Computed values

bare GaN(10-10) surface, band of the antisymmetric deformation of CH3 bonded to N (mixed with the umbrella of CH3 bonded to N; the lower in wavenumber of 2 such; 2 modes per cell) at the reacting site after the step SiMe3(NMe2) → SiMe3* + NMe2*, 1.0 nm² cell / r2SCAN+rVV10 (remark: the product may have lower forms) / share of the named motion in the band 62 %
Sn-substituted ZrO2 (monoclinic, P21/c) with a Sn cation fraction of 6.25%, clamped to the polar phase's (111) plane at 0% biaxial strain, in its own lowest orientation, one quasi-random Zr30Sn2O64 cell / LDA (remark: not checked against measurements; the monoclinic phase is strongly distorted) / mean static permittivity (at fixed strain) 25.0 / static permittivity normal to the film (at fixed strain, with its long axis at about 55° to the film's normal, its twofold axis at about 55° to the film's normal and the normal within its acute angle) 22.4 / mean optical permittivity 5.26 / lowest principal static permittivity (at fixed strain) 17.0 / middle principal static permittivity (at fixed strain) 23.6 / highest principal static permittivity (at fixed strain) 34.4
amorphous indium zinc oxide with an atomic In:Zn ratio of 2:1, O atom (neighbours In at 2.08 Å (which has 5 O), In at 2.23 Å (6 O), In at 2.24 Å (5 O), In at 2.28 Å (6 O)), defect-free, quenched sample 3 / r2SCAN ΔSCF (remark: not checked against measurements; a learned potential made the glass) / core-level O 1s binding-energy shift (relative to its element's mean in the defect-free film) 0.00 eV
zinc-blende GaP (F-43m), Os on Ga's site, charge +1 / r²SCAN / Bader charge of P (mean over 4 atoms 2.3 Å from the defect's centre) -0.54 e / Bader charge of Ga (mean over 11 atoms 3.9 Å from the defect's centre) 0.78 e
hafnium oxide HfO2 (#29), Y incorporated on the Hf sublattice complexed with Ta incorporated on the Hf sublattice, charge -1, spin 1/2, about C1 symmetry, nucleus: Ta with 7 O at 1.95 to 2.29 Å, part of the defect and with the most spin / PBEsol on HSE06 geometries (remark: transition-metal guests' couplings missed their lab check; the electron may be partly the host's own; the orbital term is left out, and may be large; the isotropic part lacks core polarization) / axial ¹⁸¹Ta hyperfine coupling b (A∥ = a + 2b) -69.0 MHz
gas-phase dissociative electron attachment e⁻ + V(NtBu)F3 → V(NtBu)F2 + F⁻ / r2SCAN-D4//ωB97X-D3(BJ) (remark: not checked against measurements; the double hybrid and the other functionals disagree) / thermochemical threshold energy at 0 K 2.14 eV
interstitial O near the interface of amorphous Al2O3 on amorphous InGa3Zn2O8, 5.4 Å into the amorphous Al2O3 from interface 1, bonded to 1 Al + 1 O at charge 0, bonded to 3 Al at charge -2 / HSE06 (remark: one site in one model; shallow levels aren't counted) / stable charge with the Fermi level at the VBM of amorphous InGa3Zn2O8 0.00 e / stable charge with the Fermi level at the CBM of amorphous InGa3Zn2O8 -2 e
amorphous SiO2 (1.4 free OH nm⁻²), one impact of a neutral 25 eV Ne atom, incident along the normal, aimed at a point 0.1 Å from the highest Si atom, on a line that passes 1.28 Å from O at the top and 1.96 Å from H 0.1 Å above the top, slab at 0 K, depths below the host's highest atom, negative above it / r2SCAN molecular dynamics (remark: the total energy wasn't well conserved; one trajectory, not a mean; a learned potential made the glass) / gain in potential energy (at 30.1 fs) 7.59 eV / gain in potential energy (at 37.6 fs) 7.51 eV / gain in potential energy (at 45.1 fs) 9.76 eV / gain in potential energy (at 85.6 fs) 9.87 eV / gain in potential energy (at 247.2 fs) 6.90 eV
(0001) face of wurtzite-structure ZnO after hydroxylation, carrying 5.6 OH bridges per nm², C atom (in C2H7InNO; bonded to 3 H and N; one of 2 alike) of the adsorbed product of the step O-In(NMe2)2* + H2O → O-In(NMe2)(OH)* + HNMe2 (earlier: In(NMe2)3 monomer binds at O-H and loses NMe2 as HNMe2), coverage 0.92 per nm² / r2SCAN on r2SCAN+rVV10 geometries (remark: the slab has an unscreened polarization field; the product may have lower forms) / Bader charge of C (ground state) 0.35 e / Bader charge of C (with the core hole, counting its charge) -0.79 e / adsorbate's gain of Bader electrons with the core hole (which overstates the charge transfer) 0.18 / range of the initial-state C 1s shifts over the like atoms (highest less lowest) 0.08 eV
CuAu-I ordered InGaAs2 (P-4m2), Si on Ga's site next to a vacancy of As, In and Ga in alternate (001) planes (the real alloy is mostly random), charge 0 / r²SCAN (remark: such values missed their lab check; one k-point can split like atoms by about 0.3 eV) / initial-state As 3d binding-energy shift from the perfect crystal (mean over 2 atoms 3.1 Å from the defect's centre) 0.10 eV / initial-state As 3d binding-energy shift from the perfect crystal (one atom 3.2 Å from the defect's centre) 0.00 eV / initial-state As 3d binding-energy shift from the perfect crystal (mean over 2 atoms 4.0 Å from the defect's centre) 0.15 eV / initial-state As 3d binding-energy shift from the perfect crystal (mean over 2 atoms 4.3 Å from the defect's centre) 0.24 eV / initial-state As 3d binding-energy shift from the perfect crystal (one atom 5.3 Å from the defect's centre) -0.16 eV
β-Si3N4 (#176), C incorporated on the Si sublattice, net spin 1 μB at charge -3 and 0 μB at charge -4 / HISS (remark: one charge is never the lowest (negative U); it has rearranged away from the named sites; the same atoms are lower as another defect; an unsure charge correction; such values missed their lab check) / vertical photoionization energy (electron release from charge -4) 3.06 eV / vertical emission energy if radiative (hole capture at charge -4) 3.57 eV
amorphous InGaZnO_x (In/Ga/Zn molar ratio 3/1/1), O atom (bonded to 2 In, 1 Ga and 1 Zn at 1.90 to 2.28 Å), defect-free, quenched sample 6 / HSE06 on r2SCAN geometries (remark: such values missed their lab check; a learned potential made the glass; the sign means little, as η is near 1) / quadrupole coupling C_Q of ¹⁷O 2.06 MHz
Si(100)-(2×1) with the dangling bond of each dimer atom saturated by H, band of the antisymmetric N-C stretch of CH2 bonded to C and N (mixed with the rock of CH3 bonded to C; rock of CH2 bonded to C and N; 6 modes per cell) at the reacting site after the step Si-H* + Hf(NEt2)4 → Si-Hf(NEt2)3* + HNEt2, 1.2 nm² cell / r2SCAN+rVV10 (remark: the product may have lower forms) / harmonic wavenumber (intensity-weighted mean) 1184 cm-1 / harmonic wavenumber with D in place of H 1117 cm-1
Ge(100)-(2×1):SH,H with one SH and one H per dimer and the SH groups aligned along one side of the row, reaction S-H* + InMe3 → S-InMe2* + CH4 (first ligand exchange), 1.28 nm² cell / transition-state theory on ωB97M-V//r2SCAN+rVV10 (remark: r2SCAN+rVV10 missed its lab check on barriers) / log10 of the rate constant of crossing the barrier in s⁻¹ (from the adsorbed state, 300 °C) 5.6 / log10 of the rate constant of crossing the barrier in s⁻¹ (from the adsorbed state, 400 °C) 6.6
bixbyite In2O3 (Ia-3), Ga on In's site next to Zn on In's site, charge -1, on the In site with 6 O at 2.18 Å and the In site with 6 O at 2.13 to 2.23 Å / r²SCAN (remark: such values missed their lab check, which had only other elements) / initial-state In 3d binding-energy shift from the perfect crystal (mean over 2 atoms 2.8 Å from the defect's centre) -0.41 eV / initial-state In 3d binding-energy shift from the perfect crystal (one atom 3.9 Å from the defect's centre) -0.39 eV / initial-state In 3d binding-energy shift from the perfect crystal (one atom 4.5 Å from the defect's centre) -0.39 eV
zinc blende Si0.5Ge0.5, S incorporated on the Si sublattice, an ordered alloy, charge +1, spin 1/2, about Td symmetry, nucleus: Ge with 4 Si at 2.40 Å, 7.75 Å from the atom with the most spin, mean of 12 alike / PBEsol on HSE06 geometries (remark: the isotropic part lacks core polarization) / isotropic ⁷³Ge hyperfine coupling a -2.21 MHz / axial ⁷³Ge hyperfine coupling b (A∥ = a + 2b) -0.10 MHz